DFT results

- amorphous oxide of In and Zn in the atomic ratio 2:1, O atom (bonded to 3 In; 3.68 Å from the defect) at interstitial H (charge +1; as a hydroxyl; nearest metals Zn at 2.3 Å, In at 2.6 Å, In at 2.7 Å, In at 2.8 Å and In at 3.0 Å): LAK on r2SCAN geometries (remark: such values missed their lab check; a learned potential made the glass) quadrupole coupling C_Q of ¹⁷O 3.27 MHz
- near-interfacial C_i defect in an a-Al₂O₃/a-InGaZn₄O₇ stack, 0.1 Å into the amorphous Al2O3 from interface 2, bonded to 2 O + 1 Zn at charge +3, bonded to 1 Ga + 1 O + 1 Zn at charge 0: r2SCAN (remark: one site in one model; one charge is only metastable; includes a wider rearrangement of the stack; the same calculation in HSE06 missed its lab check) transition level above valence band of amorphous InGaZn4O7 (+1/0) 1.89 eV
- SiO₂(101) (α-cristobalite, 4.9 single silanols/nm²), band of the Si-O stretch of O bonded to Hf and Si (mixed with the Hf-O stretch of O bonded to Hf and Si; one mode per cell) at the reacting site after the step O-H* + HfCp(NMe2)3 → O-Hf(C5H5)(NMe2)2* + HNMe2, 1.6 nm² cell: r2SCAN+rVV10 (remark: such values missed their lab check in r2SCAN+rVV10; the product may have lower forms) harmonic wavenumber 1057 cm-1, harmonic wavenumber with D in place of H 1056 cm-1
- sapphire (Al₂O₃), interstitial Pt (Ptᵢ), net spin 1 μB at charge +1 and 0 μB at charge 0: r2SCAN (remark: this method missed its lab check) transition level above valence band (+1/0) 3.16 eV, transition level below conduction band (+1/0) 3.99 eV
- Pb-doped GaN (P63mc, 2.78% of Ga sites substituted, 1.2×10²¹ cm⁻³), periodic array of neutral dopants, at the undoped r2SCAN lattice, no spin-orbit coupling: HSE06 on r2SCAN geometries (remark: not checked against measurements) calculated mean energy of the majority-spin Pb s level in the gap (above the valence band edge) 2.38 eV, calculated bottom of the majority-spin Pb s level in the gap (above the valence band edge) 2.38 eV, calculated top of the majority-spin Pb s level in the gap (above the valence band edge) 2.38 eV, filling of the majority-spin Pb s level in the gap 100 %, share on Pb of the majority-spin Pb s level in the gap 34 %
- lone Al atom adsorbed on Rh(111) with both in-plane lattice constants expanded by 1.5%: r2SCAN+rVV10 (remark: not checked against measurements; the slab's magnetism may be an artefact) hopping diffusion barrier in the easiest direction 0.231 eV
- ordered Ga₀.₂₅Al₀.₇₅P (P4̄3m), Rh incorporated on the Ga sublattice (RhGa), an ordered alloy: r2SCAN with HSE06 band edges (remark: less sure for a partly filled d or f shell) transition level above valence band (+1/0) 0.88 eV, transition level below conduction band (+1/0) 1.42 eV, transition level above valence band (0/-1) 1.30 eV, transition level below conduction band (0/-1) 1.01 eV
- a-In–Ga–Zn–O with cation ratio In:Ga:Zn = 2:3:1, O atom (bonded to 1 In and 2 Ga; 3.02 Å from the defect) at an O vacancy holding two H (charge +2; as one H on metal and a hydroxyl; the missing O was bonded to 2 In and 2 Ga; nearest metals Ga at 1.9 Å, Ga at 2.4 Å, In at 2.5 Å, In at 3.0 Å and In at 3.4 Å): r2SCAN (remark: not checked against measurements; a learned potential made the glass; without the cell's charged background, about 0.2 eV higher per unit of positive charge; with the core hole its sign may differ) initial-state O 1s binding-energy shift (relative to its element's mean in the defect-free film) 0.49 eV, initial-state O 1s binding-energy shift (relative to the same atom without the defect) 0.45 eV
- V2N (P-31m), dissolved Ga, rich limits set by the pure elements or spontaneous vacancies, ignoring other compounds: optB86b-vdW on r2SCAN geometries (remark: not checked against measurements) equilibrium activation energy of diffusion as an interstitial, from its most stable site (V-rich) 3.77 eV, equilibrium activation energy of diffusion as an interstitial, from its most stable site (N-rich) 5.41 eV
- the gas-phase protolysis SiBr4 + CH3CH(CH3)OH → SiBr3OCH(CH3)2 + HBr: transition-state theory with Eckart tunneling on PW6B95-D3(BJ)//ωB97X-D3(BJ) (remark: the same calculation in ωB97M-V missed its lab check on rates; part of the path wasn't followed, so the barrier may be higher) log10 of the rate constant in cm³ molecule⁻¹ s⁻¹ (100 °C, high-pressure limit) -22.3, log10 of the rate constant in cm³ molecule⁻¹ s⁻¹ (200 °C, high-pressure limit) -20.8, log10 of the rate constant in cm³ molecule⁻¹ s⁻¹ (300 °C, high-pressure limit) -19.9, log10 of the rate constant in cm³ molecule⁻¹ s⁻¹ (400 °C, high-pressure limit) -19.2
- substitutional Mg on Ru sites at the Σ3 (111)[11̄0] STGB in CsCl-structured RuAl, 1.62 solute atoms per nm²: RPBE (remark: not checked against measurements) segregation energy from the same sort of site in bulk RuAl (negative if bound) (most stable site) -0.12 eV
- unsupported 8-cation-layer HfO₂ (112) slab cleaved from the tetragonal P42/nmc phase, indexed on a 3.6 × 3.6 × 5.2 Å cell, with 1 × (3 O replaced by 2 N) on each face per 36 Å² cell: one-shot HSE06 on r2SCAN+rVV10 orbitals and geometries (remark: not checked against measurements; it may have no barrier to the lower form; only metastable) surface energy (mean of both faces, relative to the crystal and free NH3 and H2O at 0 K) 3.35 J/m²
- hexagonal La₂O₃ (P3̄m1), Sr–Si defect pair (SrLa–SiLa), in its lowest form at each charge: DD-r2SCAN (remark: not checked against measurements) lowest principal value of the elastic dipole (positive if it expands the crystal) (charge -2, Fermi level at the valence band top) 1.8 eV, middle principal value of the elastic dipole (positive if it expands the crystal) (charge -2, Fermi level at the valence band top) 5.5 eV, highest principal value of the elastic dipole (positive if it expands the crystal) (charge -2, Fermi level at the valence band top) 11.5 eV
- W₂C (P3̄1m), Cr diffusion by exchange with a vacancy, on W's site, paired with a vacancy of W: optB86b-vdW on r2SCAN geometries (remark: the same calculation in r2SCAN missed its lab check) activation energy of diffusion at a fixed vacancy concentration 2.28 eV
- amorphous Al2O3 on amorphous InGaZnO4, In atom (bonded to 5 O at 2.15 to 2.32 Å and 1 N at 2.27 Å; bonded to the added N; 1.1 Å into the amorphous InGaZnO4 from the interface) at an O vacancy with added N (charge +1; 0.1 Å into the amorphous InGaZnO4 from the interface) in a stack: PBEsol ΔSCF on HSE06 geometries (remark: atoms' shifts narrowly missed their lab check; one small model of the interface; includes a wider rearrangement of the stack) core-level In 3d binding-energy shift (relative to the same atom without the defect) 0.13 eV, initial-state part of the In 3d shift (relative to the same atom without the defect) 0.22 eV, final-state (screening) part of the In 3d shift (relative to the same atom without the defect) -0.09 eV
- bare Al(111), Si atom (bonded to 3 H and N) of intact adsorbed SiH3(NMe2), coverage 0.91 per nm²: r2SCAN ΔSCF on r2SCAN+rVV10 geometries (remark: not checked against measurements) core-level Si 2p3/2 binding-energy shift (relative to Si bonded to 3 H and N in gaseous SiH3(NMe2), after adding the adsorbate-free surface's work function) -0.81 eV, initial-state part of the Si 2p3/2 shift (relative to Si bonded to 3 H and N in gaseous SiH3(NMe2), after adding the adsorbate-free surface's work function) 1.58 eV, final-state (screening) part of the Si 2p3/2 shift (relative to Si bonded to 3 H and N in gaseous SiH3(NMe2), after adding the adsorbate-free surface's work function) -2.39 eV